First-principles data

r2SCAN+rVV10 run on orthorhombic MnNaScTe3 in Cmcm finished: sizes of spin moments (with spin-orbit coupling, Mn) = 4.14 μB
r²SCAN run on tetragonal AsP2Y3 in I4/mmm finished: mean Bader basin volume (Y) = 15.2 Å³, mean Bader basin volume (As) = 32.6 Å³, mean Bader basin volume (P) = 31.5 Å³
r²SCAN run on rhombohedral Nd2Zn17 in R-3m finished: energy of formation = -0.30 eV per atom
r2SCAN+rVV10 run on monoclinic GdS4SiTl in P2_1 finished: energy above hull = 0.0 meV/atom, cohesive energy = 4.75 eV/atom, density = 5.04 g/cm³, formation energy with spin-orbit coupling = -1.332 eV/atom